DFT results

Crystal, Space group, Method, Width of the hyperbolic region [eV], Average interband ε₂ between 800 and 2500 nm
Al₂Au₃Cu, Imma, r2SCAN, 0.00, 27
In₇Ag₂Sr₃, R3̄m, r2SCAN, 0.00, 42
NiCa₃C₄, C2/m, r2SCAN, 0.00, 10
AuCu₂Pt₅Y₂, P4/mbm, r2SCAN, 0.00, 42